Calculated properties

* gaseous TaCl4(NEtMe), name: tetrachloro(ethylmethylamido)tantalum: binary-encounter-Bethe (BEB) theory on Hartree-Fock orbitals with an ωB97M-V threshold (remark: not checked against measurements; Hartree-Fock's electronic state may differ from DFT's) peak total electron-impact ionization cross section 25.2 Å², electron energy at the peak of the ionization cross section 74 eV
* gaseous TiCpF, name: (cyclopentadienyl)fluorotitanium: binary-encounter-Bethe (BEB) theory on Hartree-Fock orbitals with an ωB97M-V threshold (remark: not checked against measurements; Hartree-Fock's electronic state may differ from DFT's) peak total electron-impact ionization cross section 14.7 Å², electron energy at the peak of the ionization cross section 81 eV
* gaseous BEt2Cl, name: chlorodiethylborane: binary-encounter-Bethe (BEB) theory on Hartree-Fock orbitals with an ωB97M-V threshold (remark: not checked against measurements) peak total electron-impact ionization cross section 15.8 Å², electron energy at the peak of the ionization cross section 74 eV
* gaseous Sr(C5Me5)2, name: bis(pentamethylcyclopentadienyl)strontium: binary-encounter-Bethe (BEB) theory on Hartree-Fock orbitals with an ωB97M-V threshold (remark: not checked against measurements) peak total electron-impact ionization cross section 52.3 Å², electron energy at the peak of the ionization cross section 71 eV
* gaseous CHBr, name: bromomethylene: binary-encounter-Bethe (BEB) theory on Hartree-Fock orbitals with an ωB97M-V threshold (remark: not checked against measurements; a ground state's spin is unsure) peak total electron-impact ionization cross section 6.32 Å², electron energy at the peak of the ionization cross section 66 eV
* gaseous FeI2(CO)3, name: tricarbonyldiiodoiron: binary-encounter-Bethe (BEB) theory on Hartree-Fock orbitals with an ωB97M-V threshold (remark: not checked against measurements; Hartree-Fock's electronic state may differ from DFT's; a ground state's spin is unsure) peak total electron-impact ionization cross section 20.1 Å², electron energy at the peak of the ionization cross section 70 eV
* gaseous Ni(CO)3(PMe3), name: tricarbonyl(trimethylphosphine)nickel: binary-encounter-Bethe (BEB) theory on Hartree-Fock orbitals with an ωB97M-V threshold (remark: not checked against measurements; its ionization threshold is unsure; Hartree-Fock's electronic state may differ from DFT's) peak total electron-impact ionization cross section 21.6 Å², electron energy at the peak of the ionization cross section 92 eV
* gaseous Zn(SiMe3)2, name: bis(trimethylsilyl)zinc: binary-encounter-Bethe (BEB) theory on Hartree-Fock orbitals with an ωB97M-V threshold (remark: not checked against measurements) peak total electron-impact ionization cross section 27.8 Å², electron energy at the peak of the ionization cross section 68 eV